Crystal & Symmetry & System & Method & Result \\
\hline
Nb3Co4B5C2 & Cmcm & - & PBE & lattice constant a 3.203 Å; lattice constant b 17.96 Å; lattice constant c 9.047 Å \\
Ti2Ir & Fd-3m & (111) plane strained biaxially by +2.4% & r2SCAN & lattice constant a 11.72 Å; density 9.521 g/cm³; mean distance to the nearest neighbour 2.574 Å; shortest distance from Ir to its first shell of neighbours 2.539 Å; longest distance from Ir to its first shell of neighbours 2.641 Å; strain normal to the (111) plane -2.851 % \\
ZnSnSeTe & P3m1 & - & r2SCAN+rVV10 & lattice constant a 4.116 Å; lattice constant c 15.96 Å; density 5.541 g/cm³; mean distance to the nearest neighbour 2.657 Å \\
Ta3NbW2C3 & P3m1 & P3m1 chemical order, 25% hetero-pairs & r2SCAN & lattice constant a 3.097 Å; lattice constant c 14.48 Å; density 14.35 g/cm³; mean distance to the nearest neighbour 2.159 Å \\